{"formula": "wurtzite polymorph of Zn0.67Mg0.33O with S substituting for 8.33 of every 100 anions", "case": "zero stress, one Zn32Mg16O44S4 special quasirandom structure (SQS)", "xc": "r2SCAN+rVV10", "remark": "not checked against measurements", "open-circuit longitudinal sound velocity along the c axis [km s⁻¹]": 6.81}
{"formula": "wurtzite AlN with Mg on 25% of the cation sites and Hf on 25% of the cation sites, with the dopants filling adjacent basal planes in turn", "case": "stress-free, Al24Mg12Hf12N48 cell", "xc": "LDA", "open-circuit longitudinal sound velocity along the c axis [km s⁻¹]": 6.86}
{"formula": "wurtzite ZnO with Cd on 8.33% of the cation sites", "case": "(0001) film at -2% biaxial strain, one quasi-random Zn44Cd4O48 cell", "xc": "PBEsol", "remark": "not checked against measurements; the gap is narrow, which makes responses unsure", "open-circuit longitudinal sound velocity along the c axis [km s⁻¹]": 6.53}